First-principles data

[r2SCAN+rVV10] triclinic ZrSn3Se8 (P-1), I_Se defect (site 1 of 4), 1 in 16: substitution energy E_sub = -0.4 eV